Q: What does HISS+SOC give for W$_{3}$Cr$_{5}$ (space group P4/mmm, tetragonal)?
A: The atomic volume is 13.0 Å³/atom.

Q: What does r²SCAN+rVV10 give for InB$_{3}$PSb$_{3}$ (space group Pmm2, orthorhombic)?
A: The N(E) within ~0.2 eV of E$_{F}$ is 0.235 states/eV per atom.

Q: What does DFT-PBEsol give for Ca2InGaN2 (space group P4mm) (at 9 GPa) (remark: without LO-TO splitting)?
A: The highest optical phonon frequency at Γ is 731 cm-1.

Task: estimate the DFT-PBEsol result for NiCuAl (space group Cmcm).
Answer: E$_{form}$ -0.42 eV per atom

Q: What does DFT-PBEsol give for Ti$_{2}$V$_{2}$Ir (space group I4/mmm, tetragonal)?
A: The calculated VBM–CBM gap is 0.00 eV.

Q: What does DFT-r2SCAN give for Mg$_{2}$SbN (space group R$\bar{3}$m, rhombohedral) (constrained to the Mg$_{2}$BiN lattice)?
A: The N(E) within ~0.2 eV of E$_{F}$ is 0.111 states/eV per atom.

Q: What does DFT-PBEsol give for SrW2O6 (space group C2/m)?
A: The lowest zone-center optical phonon frequency (negative if imaginary) is 110.8 cm-1.

Q: What does DFT-HSE06 give for SrCaSn$_{2}$O$_{6}$ (space group Imm2, orthorhombic)?
A: The calculated direct gap E$_{g}$,dir is 3.805 eV.